DFT results

normal-density amorphous SiO2 generated by bond switching, one CO molecule, single-cell bottleneck in a ring containing 8 silicon and 8 oxygen atoms, center-to-nearest-atom distance 2.41 Å in the pristine glass, closest approach 2.49 Å between C and O; PBE0-D3(BJ) on r²SCAN+rVV10 geometries (remark: not checked against measurements; the glass is a bond-switching model); E_a for permeation (highest transition state on the easiest route through the glass vs. the free gas): 0.72 eV; bottleneck energy of the easiest diffusion path through the glass, relative to the most stable site: 1.01 eV
interstitial Cl in amorphous InGaZnO4, at a site where it rests at charge -1 as a chloride ion, with Cl bonded to In at 2.58 Å, Fermi level at the conduction band minimum, against ½Cl2; DD-PBE0 (remark: a learned potential made the glass; not checked against measurements; one site in one model); defect formation energy, q = -1: -1.72 eV
cyclo[CH(O)CH2CHCHCHCH]* → cyclo[CCHCH2CH(O)CHCH]* + H* on Ru(10-15); r²SCAN+rVV10//rev-vdW-DF2 (remark: not checked against measurements); reaction energy E_rxn, non-interacting separate adsorbates: 0.03 eV
Hf(NEtMe)4 adsorbed on hydroxylated monoclinic HfO2(-111), with 2.3 terminal OH and 2.3 bridging OH per nm², coverage 0.76 per nm², intact; rev-vdW-DF2//r²SCAN+rVV10 (remark: not checked against measurements); E_ads (negative for stable adsorption): -1.77 eV
H-terminated Si(100)-(2×1) with one H per dimer atom, reaction Si-H* + AlEt3 → Si-AlEt2* + C2H6 (ligand exchange on a hydrogen-ended surface), surface supercell of 1.18 nm²; rev-vdW-DF2//r²SCAN+rVV10 (remark: not checked against measurements); activation barrier relative to the adsorbed state: 0.78 eV; transition state energy with respect to the isolated reactants: 0.12 eV; backward barrier from the adsorbed products: 1.25 eV; energetic span δE, max(E_j − E_i) with state j after state i, desorption included: 0.78 eV